Simulation summary

Q: What does rev-vdW-DF2 give for AlH3I* on Mo(110) (remark: this method missed its lab check; some starts fell apart, so it may be short-lived)?
A: The formation energy, ΔE_form, using solid Al, HI gas and H2 gas as references is -3.72 eV.

Task: estimate the DFT-r2SCAN result for interstitial N2 in low-density a-InGaZnO4 (5.24 g/cm³) (at a site beside a void where it rests at charge 0 as an N2 molecule, with N bonded to no metal, and N bonded to no metal, Fermi level at the conduction band minimum, against N2 gas) (remark: a learned potential made the glass; not checked against measurements; without dispersion; one site in one model).
Answer: formation energy of the defect in the 0 charge state -0.15 eV

Q: What does rev-vdW-DF2 give for CH2C(C)CH* on Ru(10-15) (remark: this method missed its lab check)?
A: The formation energy (reference species: CH4(g), H2(g)) is 3.32 eV.

Task: estimate the r2SCAN+rVV10//rev-vdW-DF2 result for the C(CHC)CCHCHCH ring adsorbed on Rh(211) (remark: the same calculation in rev-vdW-DF2 missed its lab check; the slab's lower magnetic state isn't used).
Answer: formation energy (reference species: CH4(g), H2(g)) 7.21 eV